InGaAl2Se6 in P1 | DFT-PBEsol | V/N: 25.6 Å³ per atom
Hf2CN in R-3m, (11-20) surface, 8.0 Å film | PET-OMat-S (machine-learned potential) | surface energy σ: 2.93 J/m²
HgTe (mercuric telluride) in I-4m2, (100) slab, 8.8-Å-thick slab | DFT-PBE | work function φ: 4.60 eV; vs experiment: HgTe (F-43m): work function = 5.9 eV
olivine LiFeAsO4 in Pnma | DFT-PBE (remark: not the ground state) | mass per unit volume: 4.165 g cm⁻³ | avg. NN distance rNN: 1.825 angstrom | lattice constant a: 10.68 angstrom | lattice constant b: 6.112 angstrom | lattice constant c: 4.926 angstrom | average distance from Fe to its 6 nearest neighbors: 2.171 angstrom
R8 germanium, (10-10) slab, H-passivated thin film, t = 6.5 Å | DFT-PBE | ionization energy: 4.84 eV
Sn2Ge7Si3 in P3m1, point defect V_Sn^{0} (next to 4 Ge), 36-atom supercell | DFT-HSE06 (remark: doubtful: the moment doesn't fit the electron count, so bands are partly filled on this k-mesh) | computed ε(lowest unoccupied) − ε(highest occupied): 0.000 eV | total spin moment ms of the cell: 0.995 Bohr magnetons | maximum local spin moment: 0.252 Bohr magnetons
PtPdSi2 in Pmc21, (010) slab, 6.0-Å-thick slab | DFT-PBEsol | avg. NN distance rNN: 2.372 angstrom | extent of the slab's atomic coordinates along the surface normal: 4.702 angstrom | minimum atomic pair distance r_min: 2.340 angstrom
anti-NiAs-type niobium mononitride, point defect Mo_Nb, substitution level 1/18 | DFT-PBE | substitution energy: 1.72 eV